DFT results

compound	space group	functional	remark	formation energy [eV per atom]
ZrWS2	Pmm2	r2SCAN	doubtful: it includes the strain energy of another functional's geometry	-0.9